Simulation summary

crystal, functional, W-H distance (reacting bond in the first reactant) [Å], W-H Mayer bond order (reacting bond in the first reactant), Hirshfeld charge on the W in the first reactant [e], Al-N distance (reacting bond in the second reactant) [Å], Al-N Mayer bond order (reacting bond in the second reactant), Hirshfeld charge on the Al in the second reactant [e]
the gas-phase ligand exchange WH2Cp2 + Al(N(CH3)2)3 → WH(N(CH3)2)Cp2 + AlH(N(CH3)2)2, ωB97X-D3(BJ), 1.70, 0.90, 0.17, 1.78, 1.11, 0.58